Computed values

rhombohedral Al₆As₅P (No. 146)
functional: PET-OMAD-S+D3(BJ) (machine-learned potential)
volume per atom: 21.8 A^3/atom

tetragonal Be₂GeP₄Sn (No. 82)
functional: r2SCAN
hole conductivity effective mass (directional harmonic mean): 0.252 m_0
GH: 61.41 GPa
E_VRH: 148.5 GPa
second-order elastic constant C11: 145.5 GPa
second-order elastic constant C12: 55.31 GPa
second-order elastic constant C13: 54.29 GPa